Computed values

According to HSE06 on r²SCAN geometries, a Ga atom (bonded to 4 O at 1.84 to 1.89 Å) in low-density amorphous InGaZnO4 (5.53 g/cm³) (quenched structure 6, no defects) (remark: such values missed their lab check; a learned potential made the glass) has a ⁷¹Ga quadrupole coupling constant (C_Q) of 20.4 MHz.
At the one-shot HSE06 on r²SCAN+rVV10 orbitals and geometries level, a free-standing (111) slab of polar orthorhombic (Pca21) ZrO2 with 5 cation layers (biaxially strained by -1.5%, positive and negative faces capped with OH⁻ and H⁺ respectively, 1 of each per 44 Å² cell, polar axis [001]) (remark: not checked against measurements; sensitive to the arrangement of H) shows an ionisation energy minus that of the adsorbate-free film (taken from the bulk valence band edge, mean of both sides) of -0.63 eV.
At the transition-state theory on r²SCAN+rVV10 level, the reaction Si-O + H2 → Si-H + H-O of one molecule with one Si-O bond in HfSiO4 in the amorphous state (single typical site, bond length 1.65 Å, target Si coordination: 4 O, leaving O coordination: 1 Si and 2 Hf, angles to the bond at O: 95°, 127°) (remark: not checked against measurements; a learned potential made the glass; other bonds change too; may be several orders of magnitude too high; the search is unsure in glasses with a metal; a higher saddle may lie on the way; no tunnelling or back reaction) shows a base-10 logarithm of the unimolecular rate constant in s⁻¹ for reaction of the pre-reactive complex at 25 °C of -34.2 and a log10 per-bond rate (s⁻¹, equilibrated with 1 bar of gas, 25 °C) of -38.6.
According to DD-PBE0 on HSE06 geometries, the boron-vacancy pair (B_{Al}–V_{Al}) in aluminium nitride (charge 0, spin 3/2, about C1 symmetry, nucleus: N with 3 Al at 1.86 to 1.88 Å, 3.51 Å from the atom with the most spin) has a ¹⁴N isotropic hyperfine coupling constant of 10.2 MHz, a ¹⁴N anisotropic hyperfine constant b (A∥ = a + 2b) of 10.9 MHz, a CQ(¹⁴N) of 4.74 MHz and a net unpaired spin inside the atomic Voronoi polyhedron of 0.714 electrons.
According to HSE06 on r²SCAN geometries, an O atom (bonded to 1 In and 3 Zn at 1.93 to 2.32 Å) in amorphous In-Ga-Zn oxide (In:Ga:Zn = 4:2:3) (defect-free, quenched sample 4) (remark: such values missed their lab check; a learned potential made the glass) has a ¹⁷O C_Q of 3.26 MHz.
At the HSE06 on r²SCAN geometries level, copper interstitial migration in niobium diboride (space group P6/mmm, hexagonal) (remark: not checked against measurements; a hybrid on so coarse a k-mesh is unreliable in a metal) shows a migration barrier within the (001) plane of 2.93 eV.
According to one-shot HSE06 on r²SCAN+rVV10 orbitals and geometries, a free-standing (110) film of 4 cation layers cut from tetragonal (P42/nmc) Hf0.5Zr0.5O2 (indexed on a 3.6 × 3.6 × 5.2 Å cell, Hf and Zr in alternate planes, in-plane lattice relaxed, with areas as cut, bare, held to its symmetry) (remark: this method missed its lab check; keeps its phase only while its symmetry is held; the k-mesh can miss a band edge) has an E_vac − E_VBM(bulk) averaged over both surfaces of 9.08 eV.
At the RPBE//r²SCAN+rVV10 level, the etch reaction Cu(s) + HCl(g) + CNCH3(g) → CuCl(CNCH3)(g) + 0.5 H2(g) of bulk Cu (space group Fm-3m) (remark: only r2SCAN+rVV10 has a lab check's verdict) shows a ΔE_rxn per atom removed (overall reaction) of -0.72 eV.
According to r²SCAN+rVV10, the band of the Si-H stretch of SiH bonded to three O (8 modes per cell) on α-cristobalite SiO2(101) with 4.9 Si-H per nm² (1.6 nm² supercell) (remark: such values missed their lab check in r2SCAN+rVV10) has a lowest harmonic frequency in the band of 2279 1/cm, a maximum harmonic wavenumber among the band's modes of 2310 1/cm, a harmonic frequency (E ⊥ surface) of 2301 1/cm and a band position (harmonic, electric vector parallel to the surface) of 2292 1/cm.
At the r2SCAN meta-GGA level, 1/3[-12-10](10-10) slip in indium monoarsenide (space group P6_3mc, hexagonal) (cut between adjacent atomic planes with a spacing of 2.49 Å) (remark: not checked against measurements) shows a γus (normal relaxation only) of 865 mJ/m², a fractional slip displacement at the energy maximum, relaxed only along the plane normal of 0.5 and a theoretical shear strength from the maximum slope of the γ-surface slip path, with relaxation only perpendicular to the slip plane of 6.58 GPa.
At the CCSD(T)//ωB97X-D3(BJ) level, gaseous IrI (name: iridium monoiodide) (remark: not checked against measurements; includes a large, rough spin-orbit shift; the ion may have a lower form) shows an adiabatic ionisation energy of 8.49 eV.
At the r2SCAN meta-GGA level, monoclinic ZrO2, space group P21/c, doped with calcium (3.12% of cation sites) and containing 1.56% compensating oxygen vacancies (stress-free, Zr31CaO63 SQS supercell, one configuration) (remark: not checked against measurements) shows a shortest cell edge in the pseudocubic setting of 5.165 Å, an intermediate pseudocubic lattice parameter of 5.227 Å and a longest pseudocubic axis of 5.341 Å.
At the r²SCAN+rVV10 level, a free-standing (111) film of 2 cation layers cut from polar orthorhombic (Pca21) HfO2 (polar axis c, with 1 × (OH⁻ added on the positive face and H⁺ added on the negative face) per 45 Å² cell) (remark: not checked against measurements) shows a polar displacement ratio u_mid/u_bulk (mid-film component along u_bulk) of 89 %, a magnitude of the in-plane relative cation–anion displacement in the middle of the slab of 0.190 Å and a mid-film polar displacement δz (cations relative to anions, z toward the positive face) of 0.178 Å.
At the r²SCAN with semicore states level, an In atom (bonded to 6 O at 2.13 to 2.34 Å) in amorphous In-Ga-Zn oxide (In:Ga:Zn = 2:1:1) (defect-free, quenched sample 3) (remark: such values missed their lab check, which had only other elements; a learned potential made the glass) shows a ¹¹⁵In quadrupolar coupling constant C_Q of 231 MHz.
According to r²SCAN+rVV10, Au adatom on free-standing single-layer hexagonal BN with an SW defect (adatom binding site reached from the lower side) (remark: this method missed its lab check; the atom heals the defect) has an atom height above the monolayer mid-plane of -2.35 Å.
According to RPBE, the Σ7 (111) twist grain boundary in fcc Au (remark: not checked against measurements) has a work of separation of the interface of 0.93 J m⁻².
At the HSE06 (partly with r²SCAN force constants) + T-matrix and Boltzmann transport level, phosphorus replacing gallium in gallium monoarsenide (charge state +1, 1 unpaired electron, free-carrier scattering neglected, defect concentration 1 × 10²⁰ cm⁻³) (remark: the same calculation in r2SCAN missed its lab check on dopants that give free carriers; the defect's scattering is probably a little low; leaves out scattering by the defect's spin or reorientation; from a small supercell, whose images affect the defect strongly) shows a lattice thermal conductivity at 300 K with defect scattering from force-constant changes only of 18.2 W/m·K.
At the HSE06 hybrid DFT level, O_i near the a-Al2O3/a-InGaZn4O7 interface (amorphous Al2O3 layer, 2.3 Å away from interface 2, bonded to 3 aluminum atom(s) when the charge is 0 and 3 when it is -2) (remark: one site in one model; the defect moves or rebonds away from this site) shows a total spin magnetic moment (q = 0) of 0.00 μ_B, a nearest-neighbor distance of the O atom, to Al, charge state 0 of 1.757 Å and an intrinsic atomic orbital (IAO) partial charge of O in charge state 0 of -0.89 e.
According to HSE06-D3(BJ)//r²SCAN+rVV10 with a ωB97M-V cluster correction, the reaction SiH3(g) + Cl* → SiH3Cl(g) (abstraction by a radical) at a surface Ge atom on Cl-covered Ge(111) (surface cell area 1.25 nm²) (remark: not checked against measurements) has an adsorption energy of the reactant before it reacts (negative values mean binding) of -0.18 eV and an energy of the separated products relative to the separated reactants of -1.18 eV.
According to RPBE on rescaled r²SCAN geometries, a free-standing 0.56 nm diameter [111] nanowire of Ag (space group Fm-3m) (10 atoms per repeat, 300 K, current along the wire) (remark: not checked against measurements; partly reconstructed from the ideal cut) has a ballistic quantum conductance at ΔEF = -0.2 eV of 3.00 G₀, a ballistic quantum conductance at ΔEF = -0.1 eV of 3.00 G₀, a ballistic quantum conductance at ΔEF = +0.1 eV of 2.99 G₀ and a ballistic quantum conductance at ΔEF = +0.2 eV of 2.80 G₀.
According to harmonic transition-state theory on r²SCAN+rVV10//rev-vdW-DF2, the reaction CCHCHC* + O* → CCHCC* + OH* on Rh(211) (remark: the same calculation in rev-vdW-DF2 missed its lab check on barriers; the barrier may be too low, as DFT didn't follow the whole path; the slab's lower magnetic state isn't used) has a log10 of the site-normalized forward rate constant in s⁻¹ at unit coverages, 200 °C of -4.2, a log10 of the site-normalized forward rate constant in s⁻¹ at unit coverages, 300 °C of -1.1, a log10 of the site-normalized forward rate constant in s⁻¹ at unit coverages, 400 °C of 1.0 and a log10(k_rev/s⁻¹) at 300 °C, per site at unit coverages of 1.5.
According to RPBE on r²SCAN+rVV10 geometries, one Ag atom on suspended single-layer 1H-MoSe2 with a vacancy cluster of one Mo plus three nearest-neighbour Se atoms, cut from the top face (remark: the same calculation in r2SCAN+rVV10 missed its lab check) has a depth of the deepest binding site below the free-atom energy (positive if bound) of 1.62 eV, a transition-state energy relative to the isolated atom, for passage through the sheet of -1.34 eV, a relative energy of the deepest site (zero: adatom on pristine sheet) of -1.46 eV and a transition-state energy of through-layer migration, adatom on the pristine layer as reference of -1.18 eV.
At the ωB97X-D3(BJ) level, the gas-phase protolysis IrCp(CO)2 + HCl → IrCl(CO)2 + CpH shows a length of the newly formed Ir–Cl bond in the first product of 2.23 Å, a Mayer bond order of the first product's new iridium–chlorine bond of 0.98, an Ir Hirshfeld charge (first product) of 0.11 e, a H-C distance (new bond, second product) of 1.11 Å and a Mayer bond order of the new H-C bond in the second product of 0.92.
At the ωB97M-V//ωB97X-D3(BJ) level, the gas-phase dissociation Ga(MeCp)Me2⁻ → Ga(MeCp)Me⁻ (rearranged) + CH3 (remark: not checked against measurements) shows a 0 K dissociation energy of 1.59 eV.